Calculated properties

crystal & symmetry & case & method & remark & result \\
\hline
Al2 B1 In1 N4 & P$\bar{4}$2m & - & r2SCAN50 & - & theoretical band gap 6.25 eV \\
Al2 C1 N1 Sc6 & Fm$\bar{3}$m & ε_[111] = -1.2%, uniaxial & r²SCAN & - & resistivity from phonons at 300 K (in the basal plane) 21.52 μΩ cm; resistivity from phonons at 300 K (along c) 21.67 μΩ cm; electron-phonon coupling constant λ 0.104; electrons' mean free path at 300 K 14.66 nm \\
Pd1 Ru5 Si4 & P4/mmm & in the Ru$_5$GeSi$_4$ lattice & HSE06 & - & theoretical band gap 0.00 eV \\
spinel magnesium orthogermanate & - & ε_[001] = +1.2%, uniaxial & r2SCAN-L & - & energy relative to the unstrained cell -0.044 meV/atom; uniaxial stress, positive in tension 2.519 GPa \\
C1 Sc1 Te1 Y1 & P6$_3$mc & - & PBEsol & - & resistivity at 300 K 59.3 μΩ cm \\
Co1 Mn2 Sn1 & F$\bar{4}$3m & uniaxial ε_[111] = +2.4%, ε$_⊥$ = 0 & PBEsol & doubtful & density of states within about 0.2 eV of the Fermi level 1.094 states/eV per atom; mean Fermi velocity 1.062 10⁵ m/s; spin polarisation near the Fermi level 75.88 %; largest spin moment on one atom 3.048 μB; energy relative to the unstrained cell 6.112 meV/atom; uniaxial stress, positive in tension 6.170 GPa \\
CrCo2Al & Fm-3m & +1% biaxial strain in the (001) plane & r²SCAN & - & volume 11.5 Å³ per atom \\
Ca3 O4 V1 & Cmmm & - & MS2 & not the ground state; doubtful: it includes the strain energy of another functional's geometry & energy of formation -2.83 eV per atom \\
Cu3Al5 & P-6m2 & - & optB86b-vdW & - & density of states within about 0.2 eV of the Fermi level 0.279 states/eV per atom \\
Ru4Ni2AlIn5 & I4/mmm & - & r²SCAN & - & density of states within about 0.4 eV of the Fermi level 0.682 states/eV per atom \\
In4P2AsSb & I-4 & - & PET-OMAD-S (machine-learned potential) & without LO-TO splitting & top optical phonon 311 cm⁻¹ \\
ordered Ba$_{0.5}$Sr$_{0.5}$ & Pm$\bar{3}$m & - & HSE06 & - & theoretical band gap 0.00 eV \\